Computed values

Compound; System; Method; Remark; Result
α-cristobalite SiO2(101) with 4.9 single silanols per nm²; "band of the bend of OH bonded to Si (the lower in wavenumber of 2 such; one mode per cell) at the reacting site after the step O-SiH3* + H2O → O-SiH2(OH)* + H2 (earlier: SiH3(NiPr2) binds at O-H and loses NiPr2 as HNiPr2), 1.6 nm² cell"; rev-vdW-DF2; "such values missed their lab check in r2SCAN+rVV10; the product may have lower forms"; wave number (harmonic) 1012 1/cm
otherwise clean Si(001)-2×1; band of the Ge-H stretch of GeH bonded to Ge and two Si (one mode per cell) at the reacting site before the step Cl* + H* → HCl(g) (at the two atoms of one dimer (Ge-Cl and Ge-H)), 2.4 nm² cell; rev-vdW-DF2; -; wave number (harmonic) 1999 1/cm
β-Si3N4(0001) with NH2 and NH coverages of 6.0 and 6.0 nm⁻²; "band of the rock of CH3 bonded to C (mixed with the C-C stretch of CH2 bonded to C and Si; C-C stretch of CH3 bonded to C; the lower in wavenumber of 2 such; one mode per cell) at the reacting site after the step N-H* + Si(nPr)Cl3 → N-Si(nPr)Cl2* + HCl, 1.5 nm² surface cell"; r2SCAN+rVV10; "such values missed their lab check in r2SCAN+rVV10; the product may have lower forms"; "wave number (harmonic) 904 1/cm; harmonic wavenumber after deuteration (H → D) 715 1/cm"
hydroxylated (-111) surface of monoclinic HfO2 with 2.3 terminal OH/nm² and 2.3 bridging OH/nm²; band of the rock of CH3 bonded to O (6 modes per cell) at the reacting site after the step O-H* + Hf(OMe)4 → O-Hf(OMe)3* + MeOH, 1.3 nm² surface cell; rev-vdW-DF2; "such values missed their lab check in r2SCAN+rVV10; the product may have lower forms"; intensity-weighted average harmonic wavenumber 1159 1/cm
α-alumina; substitutional C impurity at the Al site next to interstitial H, charge 0, C3 symmetry, local vibrational mode: the 2nd highest of 4, a bend or wag of H across its bond to C, 2-fold degenerate; HSE06 at r2SCAN's lattice; -; wave number within the harmonic approximation 1429 1/cm